Calculated properties

| crystal | space group | method | lowest optical phonon at the zone centre (negative if imaginary) [cm⁻¹] |
|---|---|---|---|
| cubic Ga₂Np | Fd-3m, no. 227 | PBEsol | 61.20 |